First-principles data

Task: estimate the r2SCAN+rVV10 result for monoclinic NaCa<sub>2</sub>ScO<sub>4</sub> (Cm).
Answer: ρ 3.51 g/cm3, E<sub>hull</sub> (compound itself excluded from the hull) 31 meV/atom and cohesion energy 5.84 eV atom⁻¹

Q: What does r²SCAN give for rhombohedral Sc<sub>2</sub>SnP (R-3m)?
A: The ρ is 4.58 g/cm3, the E<sub>hull</sub> (compound itself excluded from the hull) is 31 meV/atom, the cohesion energy is 4.84 eV atom⁻¹ and the DOS at E<sub>F</sub> is 0.36 per eV per atom.